Calculated properties

| crystal | space group | case | theory | remark | change in unrelaxed cleavage energy per Pt atom with respect to the pristine crystal [eV] | σ_max of the rigid traction–separation curve (estimated at the r²SCAN peak position) [GPa] | relative change in peak traction compared with the pure crystal, estimated at the r2SCAN peak opening [%] |
|---|---|---|---|---|---|---|---|
| Rh | Fm-3m | cleavage through a sheet of Pt on Rh sites in the (111) plane, 4.0 Pt per nm² or 1 per 4 primitive cells of the plane, neutral cell, cut between atomic planes 2.19 Å apart | r²SCAN+rVV10 on r²SCAN geometries | not checked against measurements; r2SCAN probably overstates the clean faces' magnetism | -0.38 | 35.8 | -3.4 |